Compound, Theory, Remark, Reaction energy with each species adsorbed separately [eV]
the reaction CH2CHCC* → CHCHCC* + H* on Ru(10-15), r2SCAN+rVV10//rev-vdW-DF2, not checked against measurements, -0.05